Simulation summary

Formula & Case & Theory & Vacuum-referenced highest occupied level of the reacted slab once any volatile product has desorbed [eV] & Position of the reacted slab's lowest empty electronic state relative to E$_{vac}$ after release of any product gas [eV] & Change in outward dipole moment per cell from the pre-reaction to the post-reaction surface (any gaseous product removed) [e Å] \\
\hline
SiO$_2$(101) (α-cristobalite, 4.9 single silanols/nm²) & reaction O-H* + BH3 → O-BH2* + H2 (first ligand exchange), cell area 1.63 nm² & r2SCAN+rVV10 & -7.72 & -1.60 & -0.03 \\